First-principles data

## VCuRb2S4 in Fddd, (010) surface, 13.2-Å-thick slab
HSE06 hybrid DFT results
ionization potential: 4.89 eV

## Bi2S2Se, sheet
rMS-RPBEl results
ionization potential: 6.34 eV

## Rb2NaRhF6 in Fm-3m, (110) surface, 9.0 Å film
DFT-LDA results
ionization potential: 4.88 eV

## Hf5SSe8Te in Cm, sheet, 1 layer
HSE03 results
ionization potential: 5.85 eV

## MoVF6 in R-3, (10-10) surface, 7.4-Å-thick slab
r²SCAN+rVV10 results
ionization potential: 6.47 eV

## BSe (boron monoselenide) in Fmm2, free-standing 2D crystal, 1-layer-thick film
HSE06+D3 results
ionization potential: 6.17 eV

## Ba2Se3 in P-1, (001) surface, 6.5-Å-thick slab
GAM results
ionization potential: 3.82 eV

## InGaZnO4 (IGZO) in R3m, (11-20) surface, 6.6-Å-thick slab
r2SCAN meta-GGA results
ionization potential: 6.52 eV